Simulation summary

crystal, space group, case, theory, remark, result
In₆NP₂As₃, No. 156, "ε_biax = +2% in the (0001) plane, all other strains zero", LC-ωPBE, -, computed direct band gap 3.857 eV; strain energy 11.73 meV per atom; avg. in-plane stress (+ = tension) 3.769 GPa
Sb2Te5, C2/m, -, vdW-DF3-opt1, -, average volume per atom 34.6 A^3/atom
MgGa₂As₂O₇, No. 155, -, r²SCAN, -, average volume per atom 13.6 A^3/atom
GaAl₃AsSb₃, No. 38, under 4 GPa, HSE, without LO-TO splitting, highest Γ-point phonon frequency 377 cm^-1